rev-vdW-DF2 gives the decomposition of CH$_{3}$F* into CH$_{3}$* and F* over Ni/Si-terminated NiSi(010) (lattice constants ordered b < a < c) (remark: a structure isn't fully relaxed) a TS C···F distance (bond cleavage) of 1.87 Å, a TS imaginary mode frequency with a frozen slab (absolute value) of 384 cm-1, a Bader charge on the adsorbate in the transition state (net) of -0.43 e and a zero-point energy contribution to the forward activation barrier of -0.09 eV.